{"formula": "α-quartz SiO2(0001) with 9.7 geminal silanols per nm²", "case": "C atom (in C11H25HfN3; bonded to 3 H and N; 3.0 Å above the adsorbate-free surface's top heavy atom; one of 5 alike) of reacted HfCp(NMe2)3 (turned into C11H25HfN3 (with H2 from the slab, on O)), coverage 0.70 per nm²", "xc": "HSE06 ΔSCF on r2SCAN+rVV10 geometries", "remark": "not checked against measurements; other products may be lower", "C 1s BE shift with respect to C attached to 3 H and one N in the free CpHf(NMe2)3 molecule [eV]": 1.13}